First-principles data

When the indium gallium zinc oxide InGaZnO₄ in R3m, #160 (-1% isotropic strain within the (0001) plane) is calculated with PET-OMat-S (machine-learned potential), the energy relative to the unstrained cell is 1.970 meV/atom and the mean in-plane stress, positive in tension is -2.607 GPa.

We ran r2SCAN+rVV10 on In₃GaTe₂Se₂ in R3m, #160 (+0.75% shear deformation between [11̄00] and [112̄0]) and found that its energy relative to the unstrained cell is 0.125 meV/atom and its shear stress is 0.171 GPa.

We ran PBEsol on the calcium lead tin telluride CaPb₂SnTe₄ in P2/m, #10 (+1.2% uniaxial deformation along [001]) and found that its energy relative to the unstrained cell is 0.650 meV/atom and its uniaxial stress, positive in tension is 0.539 GPa.

When the zinc molybdenum nitride ZnMoN₂ in P6₃/mmc, #194 (+1.5% isotropic strain within the (101̄0) plane) is calculated with AM05, the energy relative to the unstrained cell is 6.659 meV/atom and the mean in-plane stress, positive in tension is 7.440 GPa.